{"compound": "alpha-SnO", "space_group": "P4/nmm", "system": "119Sn Mössbauer spectrum", "method": "r2SCAN+rVV10", "Sn isomer shift δ (vs. CaSnO₃ or SnO₂) [mm/s]": 2.67, "quadrupole splitting (QS) at the Sn site [mm/s]": 1.56, "zz component of the Sn electric-field-gradient tensor in its principal axis system [×10²¹ V/m²]": -18.9, "Sn quadrupolar asymmetry parameter ηQ": 0.00}
{"compound": "Sr6Ag5Sn", "space_group": "Cmmm", "system": "119Sn Mössbauer spectrum", "method": "DFT-r2SCAN", "Sn isomer shift δ (vs. CaSnO₃ or SnO₂) [mm/s]": 1.99, "quadrupole splitting (QS) at the Sn site [mm/s]": 0.56, "zz component of the Sn electric-field-gradient tensor in its principal axis system [×10²¹ V/m²]": -6.38, "Sn quadrupolar asymmetry parameter ηQ": 0.59}
{"compound": "Rh3SnB", "space_group": "P4/mbm", "system": "119Sn Mössbauer spectrum", "method": "DFT-r2SCAN", "Sn isomer shift δ (vs. CaSnO₃ or SnO₂) [mm/s]": 1.49, "quadrupole splitting (QS) at the Sn site [mm/s]": -1.67, "zz component of the Sn electric-field-gradient tensor in its principal axis system [×10²¹ V/m²]": 20.1, "Sn quadrupolar asymmetry parameter ηQ": 0.16}
{"compound": "K3CeSn2Se6", "space_group": "C2/m", "system": "119Sn Mössbauer spectrum", "method": "r2SCAN+rVV10", "Sn isomer shift δ (vs. CaSnO₃ or SnO₂) [mm/s]": 3.24, "quadrupole splitting (QS) at the Sn site [mm/s]": 0.02, "zz component of the Sn electric-field-gradient tensor in its principal axis system [×10²¹ V/m²]": -0.26, "Sn quadrupolar asymmetry parameter ηQ": 0.04}
{"compound": "La-Al-Sn compound La₈Al₂Sn", "space_group": "Immm, No. 71", "system": "119Sn Mössbauer effect", "method": "DFT-r2SCAN", "Sn isomer shift δ (vs. CaSnO₃ or SnO₂) [mm/s]": 1.83, "quadrupole splitting (QS) at the Sn site [mm/s]": 0.68, "zz component of the Sn electric-field-gradient tensor in its principal axis system [×10²¹ V/m²]": -8.14, "Sn quadrupolar asymmetry parameter ηQ": 0.19}
{"compound": "nickel tin sulfide NiSnS", "space_group": "P2₁3, No. 198", "system": "119Sn Mössbauer effect", "method": "DFT-r2SCAN", "Sn isomer shift δ (vs. CaSnO₃ or SnO₂) [mm/s]": 2.36, "quadrupole splitting (QS) at the Sn site [mm/s]": -1.58, "zz component of the Sn electric-field-gradient tensor in its principal axis system [×10²¹ V/m²]": 19.0, "Sn quadrupolar asymmetry parameter ηQ": 0.00}
{"compound": "La-Pt-Sn compound La₂Pt₆Sn", "space_group": "C2/m, No. 12", "system": "119Sn Mössbauer effect", "method": "DFT-r2SCAN", "Sn isomer shift δ (vs. CaSnO₃ or SnO₂) [mm/s]": 1.38, "quadrupole splitting (QS) at the Sn site [mm/s]": 0.88, "zz component of the Sn electric-field-gradient tensor in its principal axis system [×10²¹ V/m²]": -10.6, "Sn quadrupolar asymmetry parameter ηQ": 0.14}
{"compound": "Ag-Au-Sn compound AgAu₃Sn", "space_group": "Cmcm, No. 63", "system": "119Sn Mössbauer effect", "method": "DFT-r2SCAN", "Sn isomer shift δ (vs. CaSnO₃ or SnO₂) [mm/s]": 2.35, "quadrupole splitting (QS) at the Sn site [mm/s]": 0.55, "zz component of the Sn electric-field-gradient tensor in its principal axis system [×10²¹ V/m²]": -6.62, "Sn quadrupolar asymmetry parameter ηQ": 0.06}